Q: What does DFT (LDA) give for Ti2PdSb3 (P-4m2)?
A: The density of states within about 0.2 eV of the Fermi level is 0.763 states/eV per atom.

Q: What does r²SCAN+rVV10 give for hexagonal AuRh (P6̄m2)?
A: The density of states within about 0.2 eV of the Fermi level is 1.141 states/eV per atom, the mean Fermi velocity is 3.574 10⁵ m/s, the spin polarisation near the Fermi level is -56.12 % and the largest spin moment on one atom is 1.016 μB.

Task: estimate the DFT (LDA) result for orthorhombic TiNiAl₂ (Cmcm) (lattice fixed to that of ScNiAl₂).
Answer: density of states within about 0.2 eV of the Fermi level 0.694 states/eV per atom

Task: estimate the DFT-r2SCAN result for tetragonal WCuPtNi (I4̄m2).
Answer: density of states within about 0.2 eV of the Fermi level 0.717 states/eV per atom, mean Fermi velocity 2.982 10⁵ m/s, Drude plasma energy (mean over directions) 3.915 eV, Drude plasma energy (in the basal plane) 4.588 eV, Drude plasma energy (along c) 1.971 eV and resistivity times mean free path, ρλ (mean over directions) 11.98 10⁻¹⁶ Ω m²

Task: estimate the BLYP result for Ti2BN (Cmcm) (+0.75% shear strain between [100] and [010]).
Answer: density of states within about 0.2 eV of the Fermi level 0.376 states/eV per atom

Task: estimate the DFT (LDA) result for rhombohedral SiSn (R3̄m).
Answer: density of states within about 0.2 eV of the Fermi level 0.228 states/eV per atom and mean Fermi velocity 4.619 10⁵ m/s

Task: estimate the rVV10 result for rhombohedral Pb₂Se₃ (R3̄m).
Answer: density of states within about 0.2 eV of the Fermi level 0.695 states/eV per atom

Task: estimate the DFT-PBEsol result for hexagonal Zr₆GaSi (P6̄m2).
Answer: density of states within about 0.2 eV of the Fermi level 0.637 states/eV per atom

Q: What does HISS give for tetragonal AgCu₂ (I4/mcm)?
A: The density of states within about 0.2 eV of the Fermi level is 0.213 states/eV per atom.

Q: What does OFR2 give for InGeSb (P63mc) (on the lattice of InSnSb)?
A: The density of states within about 0.2 eV of the Fermi level is 0.371 states/eV per atom.

Task: estimate the DFT (LDA) result for rhombohedral SiGe (R3) (at 2.5 gigapascals).
Answer: density of states within about 0.2 eV of the Fermi level 0.160 states/eV per atom

Q: What does DFT-HSE06 give for tetragonal HfTiAl₂ (P4/mmm) ([001], [110] shear strain component = +4.5%)?
A: The density of states within about 0.2 eV of the Fermi level is 0.561 states/eV per atom, the mean Fermi velocity is 5.277 10⁵ m/s, the energy relative to the unstrained cell is 12.45 meV/atom and the shear stress is 5.101 GPa.

Q: What does DFT-PBEsol give for hexagonal TaIrAl (P6̄2m)?
A: The density of states within about 0.2 eV of the Fermi level is 0.389 states/eV per atom, the shear modulus (Hill average) is 105.8 GPa, the Young's modulus (Hill average) is 276.0 GPa, the elastic constant C11 is 388.2 GPa, the elastic constant C12 is 203.8 GPa and the elastic constant C13 is 140.1 GPa.

Task: estimate the TM result for hexagonal YIrAl (P6̄2m).
Answer: density of states within about 0.2 eV of the Fermi level 0.755 states/eV per atom

Q: What does revTPSS give for PdCoO₂ delafossite ([112̄0], [0001] shear strain component = +1.2%)?
A: The density of states within about 0.2 eV of the Fermi level is 0.156 states/eV per atom and the mean Fermi velocity is 5.404 10⁵ m/s.

Task: estimate the DFT (LDA) result for V2Al3 (P4/m) (on the lattice of Ti2Al3).
Answer: density of states within about 0.2 eV of the Fermi level 0.778 states/eV per atom

Task: estimate the r²SCAN+rVV10+SOC result for Mg2Zr2Zn (I4/mmm).
Answer: density of states within about 0.2 eV of the Fermi level 0.662 states/eV per atom

Task: estimate the TASK result for hexagonal Hf₄GaC₂Se (P6̄m2).
Answer: density of states within about 0.2 eV of the Fermi level 0.181 states/eV per atom

Q: What does DFT-r2SCAN give for beta-Sn (I41/amd) (-1.2% biaxial strain in the (100) plane)?
A: The density of states within about 0.2 eV of the Fermi level is 0.434 states/eV per atom, the mean Fermi velocity is 13.45 10⁵ m/s, the Drude plasma energy (mean over directions) is 9.146 eV, the resistivity times mean free path, ρλ (mean over directions) is 8.632 10⁻¹⁶ Ω m², the energy relative to the unstrained cell is 1.008 meV/atom and the mean in-plane stress, positive in tension is -0.949 GPa.

Task: estimate the DFT (LDA) result for tetragonal CoPt₈ (I4/mmm) (under biaxial strain of +1.5% in the (001) plane).
Answer: density of states within about 0.2 eV of the Fermi level 1.501 states/eV per atom, spin polarisation near the Fermi level -34.96 % and largest spin moment on one atom 2.025 μB

Task: estimate the HISS result for orthorhombic ZrRuAuZn (Pmmm) (lattice fixed to that of ZrRuRhZn).
Answer: density of states within about 0.2 eV of the Fermi level 0.481 states/eV per atom and mean Fermi velocity 4.277 10⁵ m/s

Q: What does rMS-RPBEl give for Ta2Pd (P4/nmm) (+1.5% shear strain between [001] and [100])?
A: The density of states within about 0.2 eV of the Fermi level is 0.809 states/eV per atom.

Q: What does HISS give for tetragonal PtAu₂Zn₃ (P4/mmm)?
A: The density of states within about 0.2 eV of the Fermi level is 0.212 states/eV per atom.

Q: What does OFR2 give for CrB-type zirconium monosilicide (under biaxial strain of +3% in the (010) plane)?
A: The density of states within about 0.2 eV of the Fermi level is 0.336 states/eV per atom, the energy relative to the unstrained cell is 29.70 meV/atom and the mean in-plane stress, positive in tension is 8.584 GPa.